Calculated properties

compound  case  method  TS distance between the Br and H atoms that become bonded [Å]  R(Ge-H) in the transition-state geometry, bond broken [Å]  R(Ge-Br) in the transition-state geometry, bond broken [Å]  lower bound on the imaginary mode frequency at the first-order saddle point [cm⁻¹]
Ge(110) surface with its remaining dangling bonds terminated by H  reaction Br* + H* → HBr(g) (recombinative desorption) at two bonded surface atoms (Ge-Br and Ge-H), surface cell area 1.36 nm²  r2SCAN+rVV10  1.49  2.29  2.93  45